First-principles data

Formula  System  Method  Result
gaseous CF3CH2CHF2  name: 1,1,1,3,3-pentafluoropropane  ωB97M-V//ωB97X-D3(BJ)  F 2p share of the orbital emptied by vertical ionization 52 %; C 2p share of the orbital emptied by vertical ionization 32 %; H 1s share of the orbital emptied by vertical ionization 12 %; root-mean-square radius of the orbital emptied by vertical ionization 1.7 Å
gaseous BaF2  name: barium difluoride  ωB97M-V//ωB97X-D3(BJ)  F 2p share of the orbital emptied by vertical ionization 89 %; Ba 5p share of the orbital emptied by vertical ionization 8 %; root-mean-square radius of the orbital emptied by vertical ionization 2.0 Å
gaseous [InF3]2  name: indium trifluoride dimer  ωB97M-V//ωB97X-D3(BJ)  F 2p share of the orbital emptied by vertical ionization 97 %; root-mean-square radius of the orbital emptied by vertical ionization 2.8 Å
gaseous CH2FCHF2  name: 1,1,2-trifluoroethane  ωB97M-V//ωB97X-D3(BJ)  F 2p share of the orbital emptied by vertical ionization 52 %; C 2p share of the orbital emptied by vertical ionization 30 %; H 1s share of the orbital emptied by vertical ionization 15 %; root-mean-square radius of the orbital emptied by vertical ionization 1.6 Å